Simulation summary

Compound & Symmetry & Functional & Remark & Resistivity times mean free path, ρλ (along c) [10⁻¹⁶ Ω m²] \\
\hline
BaCu$_2$As$_2$ & P4/mmm, #123 & DFT-PBEsol & doubtful: two programs disagree under PBEsol & 16.74 \\